Simulation summary

LC-ωPBE-D3(BJ)/SMD//B3LYP-D4 gives the aqueous reaction C6H16Si4 (SMILES C1[SiH]2C[SiH]3C[SiH]1C[SiH](C2)C3) + HF → C6H17FSi4 (SMILES C[SiH]1C[SiH]2C[SiH](F)C[SiH](C1)C2) (purely implicit solvation in pure water, undissociated molecules at 1 M) (remark: checked against only a few measurements; the continuum hydrates HF too weakly) a ΔrG(25 °C) of -88.6 kJ/mol.

r2SCAN-D4/SMD//B3LYP-D4 predicts that the reaction SiF3(SiH3) + S(O)2(OH)(OOH) → SiF3(OSiH3) + H2SO4 in aqueous solution (purely implicit solvation in pure water, undissociated molecules at 1 M) (remark: checked against only a few measurements) has a ΔrG(25 °C) of -540.9 kJ/mol.

DLPNO-CCSD(T)/CBS//B3LYP-D4 plus ωB97M-V/SMD solvation predicts that the aqueous reaction H2O2 + [Si(OH)3(OB(OH)3)]⁻ → Si(OH)3(OOH) + [B(OH)4]⁻ (purely implicit solvation in pure water, undissociated molecules at 1 M) (remark: checked against only a few measurements; continuum solvation is poor at so high a charge) has a ΔrG(25 °C) of 33.7 kJ/mol.

ωB97M-V/C-PCM//B3LYP-D4 gives the aqueous-phase reaction of In(OH)2(NHInCl2(H2O))(H2O) with HCl to give In(OH)2(NH2)(H2O) and InCl3(H2O) (purely implicit solvation in pure water, undissociated molecules at 1 M) (remark: checked against only a few measurements) a ΔrG(25 °C) of -67.7 kJ/mol.

ωB97M-V/C-PCM//B3LYP-D4 predicts that the aqueous reaction HF + Si(OH)2(CF3)(OSiH3) → SiH3(OH) + SiF(OH)2(CF3) (undissociated molecules at 1 mol/L in pure water, no explicit solvent) (remark: checked against only a few measurements) has a ΔrG(25 °C) of -17.0 kJ/mol.

LC-ωPBE-D3(BJ)/SMD//B3LYP-D4 gives the conversion of HCl + TiF3(OSi(OH)3) to Si(OH)4 + TiF3Cl in water (purely implicit solvation in pure water, undissociated molecules at 1 M) (remark: checked against only a few measurements) a ΔrG(25 °C) of 6.2 kJ/mol.

ωB97M-V/C-PCM//B3LYP-D4 predicts that the reaction HF + GeF(OH)(GeH3)2 → GeH4 + GeF2(OH)(GeH3) in aqueous solution (purely implicit solvation in pure water, undissociated molecules at 1 M) (remark: checked against only a few measurements) has a ΔrG(25 °C) of -50.1 kJ/mol.

r2SCAN-D4/SMD//B3LYP-D4 gives the reaction CH3C(O)OOH + Si(OH)3(PH2) → CH3COOH + Si(OH)3(OPH2) in aqueous solution (purely implicit solvation in pure water, undissociated molecules at 1 M) (remark: checked against only a few measurements) a ΔrG(25 °C) of -385.4 kJ/mol.

DLPNO-CCSD(T)/CBS//B3LYP-D4 plus ωB97M-V/SMD solvation predicts that the reaction NH2OH + SiH(OH)3 → Si(OH)3(ONH2) + H2 in aqueous solution (purely implicit solvation in pure water, undissociated molecules at 1 M) (remark: checked against only a few measurements) has a ΔrG(25 °C) of -74.8 kJ/mol.